Calculated properties

Compound  Space group  Case  Functional  Result
BaMg<sub>2</sub>AuAg  I4mm, No. 107  substitutional potassium on the barium site (K<sub>Ba</sub>), site fraction 1/5  r2SCAN  lattice constant a 4.509 Å; lattice constant c 12.66 Å; mean distance from the doped site to its 16 nearest neighbours 3.700 Å; change in volume per atom -0.459 %
Pu<sub>3</sub>Al  P4mm, No. 99  substitutional gallium on the aluminum site (Ga<sub>Al</sub>), site fraction 1/8  PBEsol  lattice constant a 4.561 Å; lattice constant c 3.757 Å; mean distance from the doped site to its 12 nearest neighbours 3.073 Å; change in volume per atom -0.025 %
Co<sub>5</sub>NiCu  R3m, No. 160  -  r2SCAN  lattice constant a 2.474 Å; lattice constant c 42.98 Å; density 9.113 g/cm³; mean distance to the nearest neighbour 2.467 Å; shortest distance between two atoms 2.458 Å
H2MnOCl2  Pnma  P substituting for O, 12.5% P  r2SCAN  lattice constant a 9.047 Å; lattice constant b 3.672 Å; lattice constant c 11.76 Å; mean distance from the doped site to its 2 nearest neighbours 1.414 Å; change in volume per atom 1.722 %
BaTiO<sub>3</sub>  C222<sub>1</sub>, No. 20  substitutional bromine on the oxygen site (Br<sub>O</sub>) (site 5 of 5), site fraction 1/18  r2SCAN  lattice constant a 5.920 Å; lattice constant b 10.06 Å; lattice constant c 14.25 Å; mean distance from the doped site to its 2 nearest neighbours 2.583 Å; change in volume per atom 6.144 %
α-AgGaO<sub>2</sub>  -  substitutional ruthenium on the gallium site (Ru<sub>Ga</sub>), site fraction 1/7  r2SCAN  lattice constant a 3.013 Å; lattice constant c 18.60 Å; mean distance from the doped site to its 6 nearest neighbours 2.056 Å; change in volume per atom 1.326 %
Ge<sub>2</sub>BiSb<sub>3</sub>Te<sub>8</sub>  Cm, No. 8  -  r²SCAN+rVV10  lattice constant a 7.382 Å; lattice constant b 4.262 Å; lattice constant c 28.15 Å
PtPdTe<sub>2</sub>Se<sub>2</sub>  P2<sub>1</sub>/c, No. 14  substitutional chlorine on the tellurium site (Cl<sub>Te</sub>), site fraction 1/8  r2SCAN  lattice constant a 6.404 Å; lattice constant b 6.385 Å; lattice constant c 6.456 Å; mean distance from the doped site to its 4 nearest neighbours 2.793 Å; change in volume per atom -0.983 %